MEAM (force field) run on MnCoNi2 (space group Pmmm), -1.2% uniaxial strain along [100] finished: volume per atom = 11.3 Å³/atom
PBE run on InGaSb2 (space group #156), -3% uniaxial strain along [1-100] finished: theoretical VBM–CBM gap = 0.00 eV [lab value: unstrained Ga0.5In0.5Sb (alloy, F-43m): band gap = 0.34 eV]